First-principles data

When BF₃ on an initially clean (101̄0) surface of AlN (undissociated, 1.08 molecules/nm²) is calculated with r2SCAN+rVV10 (remark: at best metastable, as a reacted form is lower in r2SCAN+rVV10; a bond of the surface opens), the shortest F_ads–Al_surf bond distance is 1.86 Å, the shortest B_ads–N_surf bond distance is 1.56 Å and the largest B-F bond length change upon adsorption is 0.196 Å.